Formula; Theory; Result
Ti(C2H4)CpCl2 adsorbed on Al-terminated γ-TiAl(110); rev-vdW-DF2; "nearest-neighbour Ti_ads–Al_surf distance 2.69 Å; shortest Ti(adsorbate)–Ti(surface) bond length 2.85 Å; nearest-neighbour C_ads–Al_surf distance 2.29 Å; nearest-neighbour Cl_ads–Al_surf distance 2.28 Å; largest Ti-C bond length inside the adsorbate 2.67 Å; r_max(C–C), adsorbate-internal bonds 1.46 Å"
surface-bound TiCl on aluminum-terminated Al3Ti(110); rev-vdW-DF2; "nearest-neighbour Ti_ads–Al_surf distance 2.64 Å; intra-adsorbate Ti–Cl bond length 2.22 Å"